Task: estimate the rev-vdW-DF2 result for Cl elimination from adsorbed RhCl(CO)₂ to adsorbed Rh(CO)₂ on Si-terminated RhSi(011) (MnP-type, lattice axes b < a < c) carrying 7.6 I/nm² (surface cell area 1.58 nm²) (remark: the saddle is mainly another motion than the bond's breaking).
Answer: Rh–Cl distance in the transition state, breaking bond 2.58 Å, magnitude of the imaginary vibrational wavenumber at the saddle point, slab kept rigid 31 1/cm, Bader charge on the adsorbate in the transition state (net) -0.43 e and zero-point vibrational energy correction to the forward reaction barrier -0.01 eV

Task: estimate the PBEsol (partly with r2SCAN force constants) + T-matrix result for Si_Zn in cubic zinc telluride (neutral, Si relaxed off-center, resembling a vacancy-interstitial pair) (remark: not checked against measurements).
Answer: minimum resonant phonon-scattering frequency, sharp or broad, from the phase shifts δ(ω) 2.3 THz

Task: estimate the optB88-vdW//rev-vdW-DF2 result for CH₃CH₂OH* dissociation into CH₃CHOH* + H* on the Ru(0001) surface at an acac coverage of 2.5 nm⁻² (1.59 nm² cell, acac: acetylacetonate) (remark: the same calculation in rev-vdW-DF2 missed its lab check on clean surfaces' barriers; any barrier to entering the layer is left out).
Answer: ETS − E(gas-phase reactant) -0.10 eV

Task: estimate the PBEsol on HSE06 geometries result for the (W_Hf + V_O) complex in HfZrO₄ (hafnium zirconate) (No. 7) (polar orthorhombic phase, Hf and Zr in alternate (001) planes, charge -1, spin 1/2, on the O site with 1 Hf and 2 Zr at a mean 2.11 Å, about C1 symmetry, nucleus: Zr with 6 O at 2.02 to 2.27 Å, 3.1 Å from the atom with the most spin) (remark: not checked against measurements; this charge is never the stable one; the ground state is unsure; the sign means little, as η is near 1).
Answer: ⁹¹Zr quadrupole coupling constant CQ -23.9 MHz